DFT results

Formula  Space group  Functional  Result
double perovskite Ca2ScSbO6  -  PBE  calculated energy band gap 3.6 eV
Ta3GaC2  P63/mmc  r2SCAN  net magnetization 0.0 Bohr magnetons per atom
Cs2YInH6  Fm-3m  r2SCAN  V/N 21 Å³/atom
RbYbF3  Pm-3m  PBE  net magnetization 0.0 Bohr magnetons per atom